stannite-type Cu2HgSiTe4 | DFT-PBEsol (remark: without LO-TO splitting) | highest optical phonon frequency at Γ: 349 cm^-1
AlBN2 in R3m, #160, -0.8% uniaxial strain parallel to [0001] | DFT (LDA) | strain energy E_s: 1.095 meV per atom | σ (uniaxial, tension positive): -5.471 GPa
ordered AlAs0.25Sb0.75 in I-42m, #121 | DFT (r2SCAN) | formation energy per atom: -0.3 eV/atom
4H-SiC in P63mc, #186, biaxial ε_∥ = +1%, (10-10) plane | DFT (LDA) | theoretical min. direct gap: 3.257 eV; vs measured: unstrained SiC (3C, F-43m): smallest direct gap = 6.0 eV (298 K)
ScInAl2N4 in P-4m2, at 2.5 GPa | DFT-PBEsol (remark: without LO-TO splitting) | highest optical phonon frequency at Γ: 747 cm^-1
CdZnSn2O6 in R3, on the lattice of CoZnSn2O6 | DFT-PBEsol | theoretical E_g: 1.5 eV
ordered PbGe0.25Sn0.75 in P-43m, #215 | DFT-PBEsol | N(E) within ~0.2 eV of E_F: 0.178 states/eV per atom
Ni6Zn2N in P4/mmm | DFT-PBEsol | N(E) within ~0.2 eV of E_F: 0.716 states/eV per atom | G_VRH: 81.68 GPa | VRH-averaged elastic modulus E: 216.4 GPa | elastic stiffness c11: 339.6 GPa | elastic stiffness c12: 136.6 GPa | elastic stiffness c13: 166.0 GPa
Ca2La2CuAgP4 in Cm | r2SCAN+rVV10 | theoretical E_g: 0.4 eV
Cu3Pt in I4/mmm, #139 | DFT (LDA) | N(E) within ~0.2 eV of E_F: 0.322 states/eV per atom | mean Fermi speed: 7.512 10⁵ m/s
MgLuPt2Al2 in P-3m1, #164 | hybrid DFT (HSE06) (remark: doubtful: it includes the strain energy of another functional's geometry) | formation energy per atom: -1.1 eV/atom
Mg2Cd3HgSe6 in P3m1, #156 | DFT-PBEsol (remark: without LO-TO splitting) | highest optical phonon frequency at Γ: 304 cm^-1